Computed values

## B2 HgLi, neutral point defect Hᵢ, supercell of 32 atoms, under mercury-rich conditions
AM05 results
defect formation enthalpy ΔH_f: 0.6 eV